Calculated properties

When TiTaIn2 (P4/mmm) is calculated with r2SCAN+rVV10, the calculated band gap is 0.00 eV.
We ran HSE06 on Cu2HgTiSe4 (I-42m) and found that its calculated band gap is 1.02 eV.